Simulation summary

[r2SCAN+rVV10] single aluminum adatom on rhodium (111) subjected to 1.5% in-plane biaxial compression (remark: this method missed its lab check on metal adatoms; the slab's magnetism may be an artefact): adatom adsorption energy E_ads (gas-phase atom as zero, negative if bound) = -4.653 eV